Computed values

Crystal, Space group, Theory, Plasma energy [eV], √⟨v_F²⟩ [×10⁵ m/s], Product of resistivity and mean free path [×10⁻¹⁶ Ω m²], "ωp,min [eV]", "ωp,max [eV]", ρ × λ (best axis) [×10⁻¹⁶ Ω m²]
Ca2ScPt4Ga3, P-4m2, r²SCAN, 3.25, 4.41, 21.2, 2.59, 3.54, 17.3